DFT results

Calculations on the MoSi2–TiN–MoSi2 sandwich (electrodes: C11b (110), interlayer: Ti-terminated NaCl-structure (111), 7 atomic planes) (layers given from bottom to top, coincidence supercell of 3:7:3 surface cells, strain ≤ 0.8%, close-packed directions rotated by 19° then 19° from one crystal to the next) with r²SCAN (remark: this method missed its lab check; an idealized interface) yield a W_adh of the upper MoSi2 on TiN of 4.37 J m-2.

Calculations on the coincidence interface of Ru(0001) with Ti(0001) (16:13 lattice match, 13.9° rotation, strains of 2.2% and 2.2% in Ti) with r²SCAN+rVV10 (remark: the same calculation in r2SCAN missed its lab check; an idealized interface) yield a work of adhesion of 5.59 J m-2.

Calculations on the rock-salt TaC(001) / hcp Ru(0001) junction (sequence from the lowest layer up, 3:5 near-coincidence of surface cells, strains within 2.5%, 14° rotation between one crystal's close-packed rows and the next's) with RPBE (remark: the same calculation in r2SCAN missed its lab check; an idealized interface) yield a Ru-on-TaC work of adhesion of 2.51 J m-2.

With PBEsol, we obtain for the junction of face-centered cubic aluminum (111) with RuAl(110) in the CsCl structure (stack given from the bottom up, 13/7 in-plane cell matching, maximum strain 1.2%, parallel close-packed rows) (remark: the same calculation in r2SCAN missed its lab check; an idealized interface) a work of adhesion between the lower Al and the upper RuAl of 3.88 J m-2.

With RPBE, we obtain for the fcc Cu(111) / fcc Rh(111) junction (the lowest in energy of 3 small samples, listed from the bottom up, matched at 13:12 surface cells, strained by up to 1.1%, each crystal's close-packed rows turned from the last one's by 16°, with about 50% of the atoms exchanged at random between the two interfacial planes) (remark: the same calculation in r2SCAN missed its lab check; the mixing is imposed, and needn't be stable) a Wad (Rh on Cu, demixing energy included) of 2.24 J m-2.

With RPBE, we obtain for the fcc Cu(111) / 6 atomic planes of Ta-terminated anti-CdI2-type Ta2N(0001) / fcc Cu(111) junction (stack listed bottom to top, 13:9:13 surface unit cells, maximum strain 0.8%, twist between close-packed rows of successive crystals 14° then 14°, leads aligned) (remark: the same calculation in r2SCAN missed its lab check; an idealized interface) a thermodynamic work of adhesion, upper copper on Ta2N of 3.22 J m-2.

With rev-vdW-DF2, we obtain for the coincidence interface of Cu(111) with two sheets of graphene (lattice-matched at 12:13 surface cells with a 16.1° twist, mismatch strain of -1.5% and -1.5% taken up by graphene) (remark: the same calculation in r2SCAN missed its lab check; an idealized interface) a work of adhesion of 0.37 J m-2.

Calculations on the coincidence interface of Al3Sc(111) with Si-terminated 3C-SiC(111) (matched at 4:13 surface cells, rotated by 13.9°, SiC strained by 4.1% and 4.1%) with r²SCAN (remark: this method missed its lab check; an idealized interface; the partner is strained, as a thick film wouldn't be; its electronic or magnetic state is unsure) yield a work of adhesion of 2.43 J m-2.

Calculations on the C54 TiSi2(001) / C11b WSi2(110) junction (listed from the bottom up, strained by up to 2.7%, close-packed rows parallel, with a the shortest axis and c the longest) with r²SCAN (remark: this method missed its lab check; an idealized interface) yield an adhesion energy of WSi2 on TiSi2 of 4.29 J m-2.

Calculations on the N-terminated rock-salt TaN(111) / MnP-type NiSi(010) junction (listed from the bottom up, matched at 10:3 surface cells, strained by up to 1.7%, each crystal's close-packed rows turned from the last one's by 7°) with PBEsol (remark: the same calculation in r2SCAN missed its lab check; an idealized interface) yield an adhesion energy of NiSi on TaN of 1.67 J m-2.

Calculations on the coincidence interface of Cu(111) with C-terminated 3C-SiC(-1-1-1) (matched at 13:9 surface cells, rotated by 13.9°, SiC strained by -1.4% and -1.4%) with PBEsol (remark: the same calculation in r2SCAN missed its lab check; an idealized interface) yield a work of adhesion of 3.66 J m-2.

With PBEsol, we obtain for the hcp Ru(0001) / 7 atomic planes of N-terminated rock-salt TaN(111) / hcp Ru(0001) junction (listed from the bottom up, matched at 4:3:4 surface cells, strained by up to 0.3%, each crystal's close-packed rows turned from the last one's by 30° then 30°) (remark: the same calculation in r2SCAN missed its lab check; an idealized interface) a thermodynamic work of adhesion, upper ruthenium on TaN of 2.14 J m-2.

With r²SCAN, we obtain for the fcc Cu(111) / AlAu2-terminated P21/m AuAl(101) junction (sequence from the lowest layer up, 11:2 near-coincidence of surface cells, strains within 2.1%, 7° rotation between one crystal's close-packed rows and the next's) (remark: this method missed its lab check; an idealized interface) a work of adhesion between the lower Cu and the upper AuAl of 2.33 J m-2.

Calculations on an Ta-terminated rock-salt TaN(111) barrier layer of 15 atomic planes between bcc Mo(110) leads (layers given from bottom to top, coincidence supercell of 6:5:6 surface cells, strain ≤ 0.9%, close-packed directions rotated by 19° then 19° from one crystal to the next) with PBEsol (remark: the same calculation in r2SCAN missed its lab check; an idealized interface; a layer is distorted or partly rebuilt) yield a thermodynamic work of adhesion, upper molybdenum on TaN of 5.43 J m-2.

With RPBE, we obtain for the L12 Al3Sc(111) / 4 atomic planes of rock-salt TiN(001) / L12 Al3Sc(111) junction (layer sequence from the bottom, lattice-matched with 3:10:3 surface cells, maximum strain of 2.3%, close-packed rows unrotated, leads aligned with each other) (remark: the same calculation in r2SCAN missed its lab check; an idealized interface) a W_adh of the upper Al3Sc on TiN of 0.90 J m-2.

Calculations on the hcp Ru(0001) / Si-terminated fluorite CoSi2(111) junction (stack given from the bottom up, 16/9 in-plane cell matching, maximum strain 2.1%, parallel close-packed rows) with PBEsol (remark: the same calculation in r2SCAN missed its lab check; an idealized interface) yield a work of adhesion between the lower Ru and the upper CoSi2 of 4.15 J m-2.

Calculations on the bcc W(110) / 7 atomic planes of Ti-terminated rock-salt TiN(111) / bcc W(110) junction (listed from the bottom up, matched at 10:9:10 surface cells, strained by up to 1.3%, close-packed rows parallel) with r²SCAN (remark: this method missed its lab check; an idealized interface) yield a thermodynamic work of adhesion, upper tungsten on TiN of 5.47 J m-2.

With RPBE, we obtain for the coincidence interface of Mo(110) with β-Si3N4(0001) (matched at 15:2 surface cells, rotated by 19.5°, Si3N4 strained by 3.6% and 1.5%) (remark: the same calculation in r2SCAN missed its lab check; an idealized interface; the partner is strained, as a thick film wouldn't be; a lower structure may exist) a work of adhesion of 2.53 J m-2 and a separation energy of the interface, with interfacial atoms staying on their original sides of 2.65 J m-2.

Calculations on an hcp Ru(0001) – MnP-type PtSi(010) heterointerface (sequence from the lowest layer up, 16:3 near-coincidence of surface cells, strains within 2.5%, 8° rotation between one crystal's close-packed rows and the next's) with RPBE (remark: the same calculation in r2SCAN missed its lab check; an idealized interface; a lower structure may exist) yield a work of adhesion between the lower Ru and the upper PtSi of 2.83 J m-2.

With PBEsol, we obtain for the bcc Ta(110) / C11b MoSi2(110) junction (sequence from the lowest layer up, 7:3 near-coincidence of surface cells, strains within 1.6%, 6° rotation between one crystal's close-packed rows and the next's) (remark: the same calculation in r2SCAN missed its lab check; an idealized interface) a work of adhesion between the lower Ta and the upper MoSi2 of 4.57 J m-2.

With PBEsol, we obtain for the junction of face-centered cubic iridium (111) with RhAl(110) in the CsCl structure (stack given from the bottom up, 15/8 in-plane cell matching, maximum strain 1.6%, parallel close-packed rows) (remark: the same calculation in r2SCAN missed its lab check; an idealized interface) a work of adhesion between the lower Ir and the upper RhAl of 4.26 J m-2.

Calculations on the coherent interface of C54 TiSi2(001) with Al-terminated α-Al2O3(0001) (supercell of 1:1 surface unit cells, 0.1° in-plane rotation, 0.4% and -0.2% strain applied to Al2O3, indexed with a < b < c) with r²SCAN (remark: this method missed its lab check; an idealized interface; a lower structure may exist; the interface was relaxed in a higher electronic state) yield a work of adhesion of 1.21 J m-2 and a separation energy of the interface, with interfacial atoms staying on their original sides of 1.56 J m-2.

Calculations on an Ti-terminated rock-salt TiN(111) barrier layer of 7 atomic planes between bcc Mo(110) leads (stack given from the bottom up, 10/9/10 in-plane cell matching, maximum strain 0.9%, parallel close-packed rows) with r²SCAN (remark: this method missed its lab check; an idealized interface) yield a thermodynamic work of adhesion, upper molybdenum on TiN of 5.05 J m-2.

Calculations on the bcc Mo(001) / fcc Ir(001) junction (sequence from the lowest layer up, 10:13 near-coincidence of surface cells, strains within 0.8%, 15° rotation between one crystal's close-packed rows and the next's) with RPBE (remark: the same calculation in r2SCAN missed its lab check; an idealized interface) yield a work of adhesion between lower molybdenum and upper iridium of 4.35 J m-2.

Calculations on the bcc Mo(110) / 4 atomic planes of fcc Al(111) / bcc Mo(110) junction (listed bottom to top, strain ≤ 2.8%, close-packed rows parallel) with RPBE (remark: the same calculation in r2SCAN missed its lab check; an idealized interface; a layer is distorted or partly rebuilt) yield an adhesion energy between the aluminum layer and the upper molybdenum of 3.39 J m-2.

Calculations on the fcc Rh(111) / D022 Al3Nb(112) junction (sequence from the lowest layer up, 13:3 near-coincidence of surface cells, strains within 2.4%, 21° rotation between one crystal's close-packed rows and the next's) with r²SCAN (remark: this method missed its lab check; an idealized interface; it has moments that may be an artifact) yield a work of adhesion between the lower Rh and the upper Al3Nb of 4.20 J m-2.

With r²SCAN, we obtain for the hcp Ru(0001) / C40 TaSi2(0001) junction (stack given from the bottom up, 3/1 in-plane cell matching, maximum strain 1%, parallel close-packed rows) (remark: this method missed its lab check; an idealized interface) a work of adhesion between the lower Ru and the upper TaSi2 of 5.33 J m-2.

With r²SCAN, we obtain for the coincidence interface of tetragonal MoSi2(110) with two sheets of graphene (lattice-matched at 4:13 surface cells with a 13.9° twist, mismatch strain of 2.1% and 1.8% taken up by graphene) (remark: this method missed its lab check; an idealized interface) a work of adhesion of 0.10 J m-2.

With PBEsol, we obtain for the junction with 2 atomic layers of bcc Ta(110) sandwiched between two bcc Mo(110) electrodes (listed bottom to top, strain ≤ 3.1%, close-packed rows parallel) (remark: the same calculation in r2SCAN missed its lab check; an idealized interface) an adhesion energy between the tantalum layer and the upper molybdenum of 6.14 J m-2.

Calculations on the coincidence interface of NiAl(110) with O-terminated α-quartz SiO2(0001) (domain-matched at 15:8 surface unit cells, 30° twist, SiO2 carrying strains of 2.9% and 0.8%) with RPBE (remark: the same calculation in r2SCAN missed its lab check; an idealized interface; a lower structure may exist; the partner has distorted; the bare oxygen-rich face may have a lower form) yield a work of adhesion of 4.00 J m-2.

Calculations on the coincidence interface of Cu(111) with Ti(0001) (4:3 lattice match, 30° rotation, strains of -0.6% and -0.6% in Ti) with RPBE (remark: the same calculation in r2SCAN missed its lab check; an idealized interface) yield a work of adhesion of 2.74 J m-2.

With PBEsol, we obtain for the coincidence interface of Rh(111) with TiN(001) (matched at 16:11 surface cells, rotated by 4.3°, TiN strained by 2.4% and -0.8%) (remark: the same calculation in r2SCAN missed its lab check; an idealized interface) a work of adhesion of 2.19 J m-2.